Computed values

* Al₆Fe₆Tm [#71]: r²SCAN bulk modulus B0 121 GPa